decomposition of Co(CO)3(NO)* to Co(CO)3* + NO* on N(CH3)2-covered Co/Si-terminated CoSi(100) at 2.6 N(CH3)2/nm², slab area 1.17 × 10⁻¹⁴ cm² per cell; harmonic transition-state theory on r2SCAN+rVV10//rev-vdW-DF2 (remark: the same calculation in rev-vdW-DF2 missed its lab check on clean surfaces' barriers; a pose with a barely broken bond is lower; an adsorbed state may be short-lived; it may split as it lands; the layer rearranges into a higher form than its reference, and a lower one may exist; no saddle, as the path falls straight to the products; the slab's lower magnetic state isn't used; may be too fast, as any rise to the separated fragments isn't counted); log10 of the forward rate constant in s⁻¹ at 200 °C 13.0; log10 of the forward rate constant in s⁻¹ at 300 °C 13.1; log10 of the forward rate constant in s⁻¹ at 400 °C 13.1
dissociation of adsorbed IrF6 into adsorbed IrF5 and F on Ir(100); harmonic transition-state theory on r2SCAN+rVV10//rev-vdW-DF2 (remark: the same calculation in rev-vdW-DF2 missed its lab check on barriers); log10 of the forward rate constant in s⁻¹ at 200 °C 11.9; log10 of the forward rate constant in s⁻¹ at 300 °C 12.0; log10 of the forward rate constant in s⁻¹ at 400 °C 12.2; log10 of the reverse rate constant in s⁻¹ at 300 °C, per site at unit coverages -2.5; log10 of the reaction probability per gas-surface collision at 300 °C 0.0
reaction I2* → 2 I* on Al-terminated D023-ZrAl3(110); harmonic transition-state theory on rev-vdW-DF2 (remark: this method missed its lab check on barriers; no saddle was found on the path); log10 of the forward rate constant in s⁻¹ at 200 °C 13.0; log10 of the forward rate constant in s⁻¹ at 300 °C 13.1; log10 of the forward rate constant in s⁻¹ at 400 °C 13.1; log10 of the reverse rate constant in s⁻¹ at 300 °C, per site at unit coverages -8.2; log10 of the reaction probability per gas-surface collision at 300 °C 0.0
the reaction SiH3Cl* → SiH2Cl* + H* on Ni/Si-terminated NiSi(111) precovered with 1.9 (EtCp) per nm², 1.54 nm² cell; harmonic transition-state theory on r2SCAN+rVV10//rev-vdW-DF2 (remark: the same calculation in rev-vdW-DF2 missed its lab check on clean surfaces' barriers; an adsorbed state may be short-lived; no saddle, as the path falls straight to the products); log10 of the forward rate constant in s⁻¹ at 200 °C 10.7; log10 of the forward rate constant in s⁻¹ at 300 °C 11.0; log10 of the forward rate constant in s⁻¹ at 400 °C 11.2
surface reaction Rh(cyclo[C(CH2)CHCHCHCH])_ads → Rh_ads + cyclo[C(CH2)CHCHCHCH]_ads on Rh(211); harmonic transition-state theory on optB88-vdW//rev-vdW-DF2 (remark: the same calculation in rev-vdW-DF2 missed its lab check on barriers; an adsorbate's ring lies on the surface, and has nearly left its metal); log10 of the forward rate constant in s⁻¹ at 200 °C 7.8; log10 of the forward rate constant in s⁻¹ at 300 °C 8.7; log10 of the forward rate constant in s⁻¹ at 400 °C 9.3
*CH2NC(CH3)NCH → *CHNC(CH3)NCH + *H on the Al/Ru-terminated RuAl(110) facet; harmonic transition-state theory on r2SCAN+rVV10//rev-vdW-DF2 (remark: the same calculation in rev-vdW-DF2 missed its lab check on barriers; the slab's lower magnetic state isn't used); log10 of the forward rate constant in s⁻¹ at 200 °C 12.5; log10 of the forward rate constant in s⁻¹ at 300 °C 12.6; log10 of the forward rate constant in s⁻¹ at 400 °C 12.7; log10 of the reverse rate constant in s⁻¹ at 300 °C, per site at unit coverages 7.4
reaction MoH2Cp2* + O* → MoH2(cyclo[CCHCHCHCH])(Cp)* + OH* on Mo(110) precovered with 6.8 O per nm², slab area 1.75 × 10⁻¹⁴ cm² per cell; harmonic transition-state theory on optB88-vdW//rev-vdW-DF2 (remark: the same calculation in rev-vdW-DF2 missed its lab check on clean surfaces' barriers; an adsorbate's ring lies on the surface, and has nearly left its metal; may be too fast, as any rise to the separated fragments isn't counted); log10 of the forward rate constant in s⁻¹ at 200 °C, per site at unit coverages -2.8; log10 of the forward rate constant in s⁻¹ at 300 °C, per site at unit coverages 0.0; log10 of the forward rate constant in s⁻¹ at 400 °C, per site at unit coverages 1.9
the reaction CH3OH* → CH2OH* + H* on Ru(0001) precovered with 11.8 O per nm², 1.02 nm² cell; harmonic transition-state theory on rev-vdW-DF2 (remark: this method missed its lab check on clean surfaces' barriers; the barrier may be too high, as the path starts above the reactants' lowest state); log10 of the forward rate constant in s⁻¹ at 200 °C 1.1; log10 of the forward rate constant in s⁻¹ at 300 °C 3.2; log10 of the forward rate constant in s⁻¹ at 400 °C 4.6; log10 of the reverse rate constant in s⁻¹ at 300 °C, per site at unit coverages 8.2; log10 of the reactive sticking probability at 300 °C, assuming no blocking by the layer -7.6